Calculations on a two-dimensional (2D) nanosheet of CrCl$_3$ (chromic chloride) (+3% in-plane biaxial strain) with DFT-HSE06 yield a maximum atom-resolved spin moment of 3.007 μB. With PET-OMat-S (machine-learned potential), we obtain for In$_2$Te$_5$ (diindium pentatelluride) [I4/m, No. 87] (remark: without LO-TO splitting) an ω$_{max}$(Γ) of 179 cm-1.